natisite-type lithium titanosilicate, +1.5% biaxial strain in the (001) plane / HSEsol / calculated bandgap energy: 5.1 eV
AuK5PSb (P63mc), on the lattice of K5AuPAs / HSE06@PBE / calculated bandgap energy: 1.6 eV
zinc(II) sulfate (ZnSO4) (I-4) / HSE06@PBE / calculated bandgap energy: 6.5 eV
HfVSi2 (Pmn21) / GGA-PBE / calculated bandgap energy: 0.0 eV
HgMgS2 (R3m), -2.4% biaxial strain in the (0001) plane / HSE06@PBE / calculated bandgap energy: 1.8 eV
GaInCu2O4 (C2/m) / HSEsol / calculated bandgap energy: 1.9 eV
orthorhombic barium metatitanate, +1.5% uniaxial strain along [010] / r²SCAN0 / calculated bandgap energy: 4.8 eV; vs measured: unstrained BaTiO3 (tetragonal, P4mm): band gap 3.3 eV
Ga2In4P3As3 (Cm) / GGA-PBEsol / calculated bandgap energy: 0.0 eV
PdMn (P63/mmc) / GGA-PBEsol (remark: not the ground state) / calculated bandgap energy: 0.0 eV; vs measured: PdMn (P4/mmm): band gap 0 eV (metallic, no gap)
La2PbHfO6 (R-3), at 3 GPa / HSE06@PBE / calculated bandgap energy: 3.3 eV
DyAl (Pm-3m) / GGA-PBE / calculated bandgap energy: 0.0 eV
Zn3CdS2Se2 (P3m1) / PBE+D3 / calculated bandgap energy: 0.8 eV
Al3Ga4InSb8 (R3m), at 2 GPa / GGA-PBEsol / calculated bandgap energy: 0.1 eV
Ru4HfSrSi4 (C2/m), +1.6% biaxial strain in the (010) plane, other dimensions held / r²SCAN / calculated bandgap energy: 0.0 eV
NbTaLi2O6 (P4/m), at 5 GPa / HSE06@PBE / calculated bandgap energy: 3.9 eV
Ni2CoFeB4 (Pmm2) / GGA-PBEsol / calculated bandgap energy: 0.0 eV
Ti2TaS4Se2 (P-3m1) / PBE+D3(BJ) / calculated bandgap energy: 0.0 eV
3C-carborundum, +2.25% biaxial strain in the (110) plane, other dimensions held / GFN1-xTB (tight binding) / calculated bandgap energy: 1.9 eV; vs measured: unstrained SiC (3C, F-43m): band gap 2.42 eV (indirect, cryogenic temperature)
Al3Nb2Sc2 (P6/mmm) / GGA-PBEsol / calculated bandgap energy: 0.0 eV
Se2MoO9 (Cmmm), at 9 GPa / GGA-PBE / calculated bandgap energy: 0.0 eV
Rb2GeS3 (C2/m), +0.5% biaxial strain in the (100) plane / GGA-PBE / calculated bandgap energy: 2.2 eV
CdZnO2 (P3m1), +2.25% biaxial strain in the (0001) plane, other dimensions held / DFT-LDA / calculated bandgap energy: 0.0 eV
SnMn3N (R-3m), at 16 GPa / r²SCAN / calculated bandgap energy: 0.0 eV
TiHf2TaO8 (Pmmm) / DFT-LDA / calculated bandgap energy: 0.0 eV